First-principles data

PBE+U predicts that monoclinic F$_{9}$Mn$_{2}$NaSn in C2/c, no. 15 has an average volume per atom of 14.0 Å³ per atom.